Relaxed structures from a DFT study of S on C's site at the C core of the 90° Shockley partial in SiC (F-43m)

They can include metastable forms and reference structures, such as a clean host or a free molecule. Learned potentials proposed many of the starting structures, and made any amorphous part.

The defect in the dipole's cell (C287SSi288), relaxed in r2SCAN:
576
Lattice="15.0888 -15.1411 0.0158 16.9147 15.1411 -0.0209 0 0 12.3218" pbc="T T T"
Si 17.457 -12.287 0.011
C 12.052 -10.416 0.01
Si 13.835 -9.779 0.01
C 8.443 -7.877 0.016
C 13.82 -7.887 0.006
Si 15.604 -7.256 0.006
Si 20.898 -7.262 0.006
C 15.639 -5.369 0.005
C 20.923 -5.382 0.009
Si 22.689 -4.794 0.038
Si 6.603 -4.692 0.011
Si 17.42 -4.739 0.006
C 17.521 -2.851 0.004
C 27.859 -2.923 0.021
C 6.526 -2.802 0.006
Si 2.877 -2.195 0.011
Si 14.031 -2.202 0.001
Si 19.298 -2.213 0.011
C 2.615 -0.309 0.033
C 14.298 -0.318 0.002
Si 0.812 0.321 0.005
Si 6.052 0.359 0.017
C 16.283 2.211 -0.003
C 27.265 2.158 0.004
Si 18.081 2.844 -0.007
Si 29.044 2.832 -0.006
Si 12.829 2.893 -0.001
C 18.157 4.737 0
C 23.552 4.692 0.029
C 12.87 4.762 0.006
Si 25.352 5.339 0.005
Si 9.348 5.372 -0.008
Si 14.634 5.373 0.003
Si 19.951 5.363 0.004
C 9.345 7.23 0.008
C 14.639 7.253 0.007
C 19.968 7.259 0.001
Si 11.11 7.843 0.024
Si 16.404 7.886 0
Si 21.757 7.893 0.006
C 16.364 9.774 -0.003
C 21.732 9.793 -0.004
Si 12.835 10.346 0.011
Si 18.13 10.409 -0.007
C 18.032 12.299 -0.014
Si 14.484 12.906 -0.011
C 22.763 -2.902 0.062
Si 10.918 0.494 0.138
Si 23.543 2.774 0.068
C 11.083 9.711 0.052
Si 24.531 -2.311 0.195
C 25.059 -0.49 0.61
Si 8.818 0.5 1.165
C 26.595 -0.494 1.316
C 9.41 -2.734 1.448
C 13.051 -12.936 1.546
C 14.736 -10.408 1.548
C 20.03 -10.369 1.531
Si 16.504 -9.772 1.548
C 11.129 -7.887 1.546
C 16.488 -7.888 1.546
C 21.775 -7.884 1.539
Si 12.928 -7.254 1.548
Si 18.256 -7.252 1.543
C 12.964 -5.356 1.547
C 18.287 -5.371 1.543
C 7.551 -5.295 1.547
Si 9.369 -4.661 1.508
Si 14.767 -4.732 1.545
C 20.142 -2.867 1.541
C 14.872 -2.841 1.547
Si 11.339 -2.154 1.525
Si 16.681 -2.205 1.544
C 22.173 -0.369 1.493
C 16.938 -0.32 1.524
Si 18.755 0.32 1.497
Si 30.176 0.313 1.513
C 3.26 2.228 1.533
C 13.652 2.217 1.54
C 18.965 2.207 1.527
C 8.451 2.315 1.466
Si 15.43 2.847 1.539
Si 20.79 2.822 1.537
Si 4.982 2.901 1.517
Si 10.204 2.939 1.526
C 15.5 4.736 1.542
C 20.848 4.722 1.542
C 26.244 4.67 1.539
C 10.223 4.789 1.541
Si 6.695 5.398 1.508
Si 11.993 5.375 1.546
Si 17.278 5.369 1.54
C 17.293 7.261 1.54
C 22.668 7.259 1.549
Si 13.752 7.867 1.549
Si 19.073 7.895 1.539
C 19.042 9.79 1.536
Si 15.467 10.392 1.539
Si 20.823 10.433 1.535
C 15.376 12.279 1.528
Si 17.115 12.93 1.525
C 16.887 14.82 1.519
Si 14.814 -12.295 1.55
Si 11.131 -9.801 1.552
Si 23.544 -7.299 1.557
Si 7.546 -7.226 1.559
C 23.541 -5.447 1.562
Si 20.055 -4.752 1.553
Si 25.291 -4.839 1.629
C 3.826 -2.811 1.555
Si 21.91 -2.258 1.579
Si 26.973 -2.329 1.563
Si 5.612 -2.144 1.568
C 5.336 -0.257 1.613
C 11.761 -0.302 1.589
Si 3.482 0.343 1.564
Si 13.505 0.324 1.558
Si 26.268 2.735 1.553
Si 22.654 5.339 1.567
C 11.991 7.24 1.56
C 13.716 9.746 1.553
C 25.267 -2.993 1.725
C 24.382 2.116 1.657
Si 23.92 0.247 1.874
C 9.096 -0.279 2.893
Si 8.604 -2.106 3.021
C 29.279 -0.337 3.011
Si 21.33 0.289 3.015
Si 27.406 0.269 2.965
Si 7.58 2.943 3.014
C 7.58 4.8 3.042
C 15.714 -12.928 3.089
Si 17.464 -12.287 3.092
C 12.049 -10.423 3.088
C 17.394 -10.404 3.087
Si 13.833 -9.782 3.087
Si 19.147 -9.762 3.081
C 8.442 -7.881 3.096
C 13.821 -7.89 3.086
C 19.129 -7.889 3.083
Si 15.603 -7.258 3.085
Si 20.891 -7.274 3.08
Si 10.237 -7.229 3.083
C 15.641 -5.37 3.084
C 20.9 -5.415 3.085
C 10.256 -5.303 3.07
Si 22.662 -4.848 3.093
Si 12.079 -4.706 3.086
Si 17.424 -4.734 3.082
Si 6.654 -4.635 3.093
C 22.678 -3.018 3.087
C 17.526 -2.85 3.078
C 27.852 -2.905 3.106
C 12.162 -2.809 3.095
C 6.647 -2.668 3.091
Si 2.87 -2.197 3.089
Si 14.02 -2.193 3.089
Si 19.306 -2.22 3.074
C 2.623 -0.307 3.087
C 14.3 -0.311 3.11
C 19.544 -0.33 3.054
Si 0.824 0.323 3.071
Si 10.871 0.342 3.091
Si 16.104 0.32 3.084
C 11.02 2.233 3.06
C 16.29 2.211 3.077
C 21.658 2.17 3.093
C 27.242 2.165 3.064
C 5.823 2.35 3.068
Si 12.796 2.849 3.076
Si 18.089 2.847 3.071
Si 29.033 2.822 3.06
C 12.851 4.732 3.084
C 18.162 4.74 3.077
C 23.547 4.691 3.128
Si 25.352 5.335 3.086
Si 9.345 5.393 3.074
Si 14.624 5.359 3.082
Si 19.956 5.368 3.08
C 9.34 7.25 3.083
C 14.632 7.242 3.086
C 19.978 7.272 3.079
Si 11.109 7.843 3.104
Si 16.4 7.88 3.081
Si 21.773 7.911 3.084
C 11.09 9.699 3.133
C 16.362 9.769 3.078
C 21.764 9.833 3.075
Si 12.829 10.354 3.097
Si 18.127 10.407 3.074
C 18.028 12.296 3.065
Si 14.47 12.916 3.058
Si 6.016 0.499 3.215
Si 23.529 2.771 3.184
Si 24.358 -2.341 3.273
C 23.848 -0.509 3.729
Si 8.109 0.507 4.249
C 22.305 -0.49 4.395
C 26.735 -0.38 4.548
C 8.44 2.318 4.548
C 13.037 -12.94 4.622
Si 14.808 -12.3 4.628
C 14.733 -10.412 4.628
C 20.028 -10.365 4.63
Si 11.149 -9.778 4.629
Si 16.501 -9.775 4.626
C 11.138 -7.874 4.623
C 16.485 -7.891 4.625
C 21.776 -7.881 4.621
Si 18.252 -7.256 4.623
Si 23.544 -7.288 4.633
Si 7.545 -7.227 4.636
Si 12.933 -7.249 4.624
C 12.969 -5.356 4.621
C 18.281 -5.378 4.623
C 23.542 -5.428 4.644
C 7.55 -5.298 4.633
Si 20.048 -4.765 4.614
Si 9.366 -4.663 4.622
Si 14.77 -4.733 4.624
C 20.125 -2.89 4.614
C 3.808 -2.83 4.624
C 14.878 -2.846 4.622
C 9.403 -2.735 4.619
Si 21.888 -2.315 4.58
Si 26.964 -2.271 4.631
Si 16.682 -2.205 4.612
Si 5.578 -2.145 4.628
C 16.939 -0.321 4.619
Si 3.419 0.334 4.646
Si 13.442 0.336 4.646
Si 18.733 0.323 4.599
Si 30.155 0.31 4.571
C 3.253 2.228 4.622
C 13.642 2.219 4.621
C 18.953 2.213 4.614
Si 15.428 2.844 4.617
Si 20.77 2.841 4.611
Si 26.338 2.814 4.636
Si 4.978 2.907 4.62
Si 10.199 2.894 4.597
C 15.498 4.734 4.622
C 20.841 4.735 4.624
C 26.279 4.715 4.621
C 10.219 4.761 4.607
Si 6.697 5.396 4.593
Si 11.988 5.364 4.625
Si 17.278 5.366 4.619
Si 22.647 5.352 4.648
C 11.989 7.234 4.639
C 17.292 7.257 4.62
C 22.665 7.266 4.63
Si 13.752 7.862 4.627
Si 19.072 7.89 4.62
C 13.718 9.738 4.628
C 19.038 9.783 4.614
Si 15.466 10.394 4.616
Si 20.817 10.424 4.614
C 15.373 12.285 4.602
Si 17.114 12.931 4.602
C 16.889 14.823 4.584
Si 25.299 -4.827 4.688
C 25.28 -2.973 4.745
Si 11.296 -2.157 4.652
C 5.163 -0.283 4.681
C 11.579 -0.272 4.694
C 24.555 2.148 4.74
Si 24.991 0.271 4.946
C 7.826 -0.284 5.96
Si 21.494 0.306 6.015
C 22.758 -2.897 6.144
Si 19.292 -2.21 6.124
Si 8.323 -2.138 6.093
C 19.631 -0.331 6.097
C 29.361 -0.341 6.126
Si 27.571 0.269 6.079
C 21.689 2.187 6.127
C 5.874 2.254 6.144
Si 7.59 2.928 6.101
C 7.58 4.785 6.126
Si 9.348 5.372 6.143
C 9.345 7.23 6.148
C 18.032 12.299 6.146
Si 14.48 12.907 6.141
C 15.707 -12.929 6.17
Si 17.457 -12.287 6.172
C 12.052 -10.415 6.171
C 17.392 -10.4 6.168
Si 13.835 -9.778 6.17
Si 19.145 -9.746 6.162
C 8.443 -7.877 6.177
C 13.82 -7.886 6.167
C 19.133 -7.872 6.163
Si 15.604 -7.256 6.166
Si 20.898 -7.262 6.158
Si 10.241 -7.238 6.164
C 15.639 -5.369 6.165
C 20.922 -5.381 6.164
C 10.272 -5.328 6.151
Si 22.687 -4.791 6.168
Si 6.603 -4.692 6.172
Si 12.091 -4.716 6.162
Si 17.419 -4.739 6.16
C 17.518 -2.851 6.155
C 27.854 -2.921 6.163
C 6.526 -2.802 6.167
C 12.195 -2.826 6.161
Si 2.877 -2.195 6.172
Si 14.031 -2.202 6.163
C 2.615 -0.309 6.193
C 14.298 -0.318 6.164
Si 0.812 0.321 6.165
Si 16.096 0.323 6.151
Si 6.052 0.359 6.177
C 16.283 2.211 6.158
C 27.266 2.159 6.166
C 11.075 2.341 6.153
Si 18.081 2.844 6.154
Si 23.541 2.776 6.219
Si 29.044 2.832 6.154
Si 12.829 2.893 6.16
C 18.158 4.737 6.161
C 23.552 4.694 6.188
C 12.87 4.762 6.166
Si 25.353 5.34 6.164
Si 14.634 5.373 6.164
Si 19.951 5.363 6.164
C 14.639 7.253 6.167
C 19.968 7.26 6.163
Si 11.11 7.845 6.179
Si 16.404 7.886 6.161
Si 21.757 7.893 6.167
C 11.082 9.714 6.211
C 16.364 9.774 6.157
C 21.732 9.794 6.157
Si 12.834 10.348 6.166
Si 18.13 10.409 6.154
Si 24.528 -2.311 6.325
Si 10.918 0.493 6.298
C 25.057 -0.494 6.765
Si 8.818 0.5 7.326
Si 21.776 -2.121 7.442
C 26.594 -0.496 7.477
C 9.411 -2.733 7.609
C 22.162 -0.324 7.631
C 8.45 2.315 7.626
C 13.05 -12.937 7.707
Si 14.814 -12.296 7.711
C 14.735 -10.409 7.709
C 20.028 -10.372 7.691
Si 11.132 -9.8 7.712
Si 16.502 -9.774 7.708
C 11.129 -7.887 7.707
C 16.486 -7.889 7.706
C 21.773 -7.89 7.696
Si 12.928 -7.254 7.709
Si 18.252 -7.255 7.7
Si 23.553 -7.335 7.696
Si 7.546 -7.226 7.72
C 23.552 -5.471 7.699
C 12.965 -5.356 7.708
C 18.287 -5.372 7.702
C 7.551 -5.295 7.708
Si 20.051 -4.759 7.695
Si 9.369 -4.661 7.669
Si 14.769 -4.732 7.706
C 20.116 -2.864 7.683
C 3.825 -2.812 7.716
C 14.877 -2.842 7.708
Si 26.993 -2.328 7.704
Si 11.34 -2.153 7.686
Si 16.686 -2.205 7.702
Si 5.612 -2.144 7.729
C 16.94 -0.32 7.686
Si 3.481 0.341 7.724
Si 13.506 0.324 7.72
Si 18.755 0.32 7.652
Si 30.176 0.312 7.671
C 3.259 2.226 7.694
C 13.652 2.218 7.702
C 18.966 2.205 7.688
Si 26.271 2.738 7.711
Si 15.431 2.847 7.701
Si 20.791 2.82 7.692
Si 4.982 2.898 7.677
Si 10.204 2.939 7.685
C 15.5 4.736 7.703
C 20.85 4.72 7.703
C 26.244 4.671 7.7
C 10.222 4.79 7.698
Si 22.655 5.339 7.727
Si 6.694 5.389 7.665
Si 11.993 5.374 7.706
Si 17.278 5.368 7.702
C 11.99 7.241 7.718
C 17.293 7.261 7.702
C 22.668 7.259 7.71
Si 13.752 7.868 7.708
Si 19.073 7.894 7.701
C 13.715 9.747 7.711
C 19.042 9.79 7.697
Si 15.467 10.393 7.698
Si 20.823 10.433 7.696
C 15.373 12.279 7.685
Si 17.113 12.93 7.684
C 16.887 14.82 7.679
Si 25.303 -4.846 7.788
C 5.336 -0.258 7.774
C 11.761 -0.301 7.75
C 24.381 2.122 7.815
C 25.276 -2.99 7.872
Si 23.923 0.267 8.01
C 9.096 -0.278 9.054
Si 27.41 0.27 9.125
C 15.712 -12.93 9.25
C 12.049 -10.423 9.249
C 17.389 -10.409 9.248
Si 13.833 -9.782 9.248
Si 19.141 -9.773 9.242
C 13.821 -7.89 9.247
C 19.116 -7.901 9.243
Si 15.603 -7.258 9.246
Si 20.873 -7.313 9.241
Si 10.238 -7.228 9.244
C 15.644 -5.37 9.245
C 20.875 -5.44 9.246
C 10.257 -5.303 9.231
Si 12.08 -4.706 9.247
Si 17.428 -4.735 9.243
S 22.65 -3.022 9.23
C 17.532 -2.851 9.24
Si 2.869 -2.198 9.25
Si 19.303 -2.212 9.238
Si 8.604 -2.105 9.182
C 2.623 -0.308 9.248
C 19.549 -0.329 9.216
C 29.28 -0.338 9.172
Si 0.823 0.322 9.231
Si 16.106 0.319 9.246
Si 21.325 0.297 9.179
C 11.018 2.235 9.221
C 16.292 2.21 9.238
C 27.241 2.164 9.225
C 5.822 2.348 9.229
Si 12.795 2.849 9.237
Si 18.09 2.845 9.233
Si 29.034 2.822 9.221
Si 7.58 2.94 9.175
C 12.85 4.733 9.245
C 18.163 4.739 9.238
C 7.579 4.797 9.203
Si 25.353 5.336 9.247
Si 9.346 5.385 9.235
Si 14.623 5.359 9.243
Si 19.958 5.364 9.242
C 9.34 7.244 9.244
C 14.631 7.243 9.247
C 19.979 7.27 9.241
Si 16.399 7.88 9.242
Si 21.773 7.911 9.246
C 16.361 9.77 9.238
C 21.764 9.833 9.236
Si 18.127 10.407 9.235
C 18.027 12.296 9.226
Si 14.474 12.915 9.218
Si 17.462 -12.291 9.253
C 8.443 -7.88 9.257
Si 22.665 -5.147 9.257
Si 6.654 -4.635 9.254
C 27.852 -2.905 9.266
C 12.165 -2.808 9.256
C 6.647 -2.668 9.252
Si 14.024 -2.194 9.25
C 14.301 -0.312 9.272
Si 10.871 0.343 9.252
C 21.661 2.169 9.255
Si 23.529 2.775 9.346
C 23.548 4.691 9.289
Si 11.112 7.837 9.265
C 11.091 9.697 9.294
Si 12.835 10.353 9.257
Si 6.016 0.498 9.376
Si 24.591 -2.22 9.452
C 23.858 -0.488 9.886
Si 8.109 0.506 10.411
C 22.319 -0.478 10.558
C 26.736 -0.384 10.708
Si 30.156 0.31 10.732
C 8.44 2.317 10.71
C 16.889 14.822 10.745
C 13.036 -12.94 10.783
Si 14.808 -12.301 10.789
C 14.732 -10.413 10.79
C 20.026 -10.369 10.791
Si 11.15 -9.778 10.79
Si 16.5 -9.777 10.788
C 11.139 -7.874 10.784
C 16.483 -7.892 10.787
C 21.774 -7.888 10.785
Si 18.249 -7.259 10.788
Si 23.554 -7.325 10.815
Si 7.545 -7.227 10.797
Si 12.934 -7.249 10.785
C 23.553 -5.453 10.828
C 12.97 -5.356 10.782
C 18.282 -5.379 10.786
C 7.55 -5.299 10.793
Si 20.046 -4.773 10.794
Si 9.366 -4.663 10.783
Si 14.772 -4.733 10.785
C 20.108 -2.891 10.792
C 3.808 -2.83 10.784
C 14.883 -2.846 10.784
C 9.403 -2.735 10.78
Si 26.999 -2.273 10.815
Si 11.297 -2.156 10.812
Si 16.689 -2.205 10.779
Si 5.577 -2.145 10.789
C 5.163 -0.283 10.843
C 16.943 -0.322 10.781
Si 3.419 0.333 10.807
Si 13.442 0.337 10.807
Si 18.736 0.323 10.766
C 3.252 2.226 10.783
C 13.641 2.22 10.781
C 18.955 2.21 10.776
Si 15.428 2.844 10.778
Si 20.772 2.834 10.778
Si 26.341 2.817 10.798
Si 4.978 2.904 10.781
Si 10.198 2.894 10.76
C 15.497 4.734 10.782
C 20.843 4.73 10.787
C 26.279 4.716 10.782
C 10.218 4.762 10.772
Si 6.696 5.387 10.757
Si 11.987 5.363 10.787
Si 17.278 5.365 10.779
Si 22.648 5.351 10.81
C 11.988 7.233 10.801
C 17.291 7.257 10.781
C 22.666 7.265 10.791
Si 13.751 7.862 10.79
Si 19.072 7.889 10.781
C 13.718 9.739 10.791
C 19.038 9.783 10.774
Si 15.467 10.394 10.778
Si 20.817 10.423 10.775
C 15.372 12.285 10.765
Si 17.114 12.931 10.764
Si 25.312 -4.838 10.852
C 25.3 -2.978 10.933
C 11.579 -0.271 10.854
C 24.555 2.153 10.903
Si 21.785 -2.2 11.016
Si 24.999 0.288 11.128
C 7.826 -0.284 12.122
Si 21.497 0.3 12.236
Si 27.574 0.267 12.246
C 15.707 -12.929 12.332
C 17.392 -10.4 12.329
Si 19.145 -9.746 12.324
C 19.133 -7.872 12.325
Si 10.241 -7.238 12.325
C 10.272 -5.328 12.311
Si 12.091 -4.716 12.322
C 12.194 -2.826 12.321
Si 8.323 -2.139 12.254
C 19.635 -0.334 12.261
C 29.363 -0.342 12.288
Si 16.097 0.323 12.311
C 21.691 2.181 12.3
C 5.874 2.254 12.306
C 11.075 2.341 12.315
Si 7.59 2.927 12.264
C 7.58 4.785 12.29
